Formula & System & Theory & Remark & Average bond length for the stretching mode [Å] \\
\hline
alpha-cristobalite SiO$_2$ (101) surface carrying 4.9 × 10¹⁴ single silanols/cm² & band of the Si-O stretch of OH bonded to Si (mixed with the motion of the slab's own bonds; 4 modes per cell) at the reacting site after the step O-H* + SiMe3Cl → O-SiMe2Cl* + CH4, A$_{cell}$ = 1.6 nm² & rev-vdW-DF2 & the product may have lower forms & 1.635 \\
β-Si$_3$N$_4$(0001) with 6.0 NH$_2$/nm² and 6.0 NH/nm² & band of the antisymmetric Si-O stretch of O bonded to C and Si (mixed with the skeletal bend at Si bonded to C, N and two O; one mode per cell) at the reacting site after the step N-H* + Si(nPr)(OMe)3 → N-Si(nPr)(OMe)2* + MeOH, A$_{cell}$ = 1.5 nm² & PBEsol & the product may have lower forms & 1.657 \\